DFT results

We ran revTPSS on In_{Si} (next to 2 Mo, 6 Si and 4 Ti) in TiMoSi₂ [#25] (1 in 16) (remark: doubtful: it includes the strain energy of another functional's geometry) and found that its ΔE_sub is 1.70 eV.

When Pb_{Zr} (site 1 of 2) in Zr₃TiN₄ [#123] (under +0.75% of biaxial strain in the (001) plane, 1 in 12) is calculated with PET-MAD-S 1.6 (machine-learned potential), the ΔE_sub is 6.47 eV.